1. Ca₂HfSe₄ (space group I4/mmm, tetragonal): DFT (PBEsol) volume per atom 27 Å³ per atom
2. MnMo₃ (space group Cmmm, orthorhombic): HSE06 hybrid DFT magnetic moment 0.9 μB/atom
3. MoNbRu₄ (space group P-6m2, hexagonal): PET-OMat-S (machine-learned potential) volume per atom 15 Å³ per atom
4. beta-zirconium monosilicide (space group Cmcm, orthorhombic): PET-OMat-S (machine-learned potential) wavenumber of the lowest-lying optical phonon at the Brillouin zone centre (negative if imaginary) 152.9 cm^-1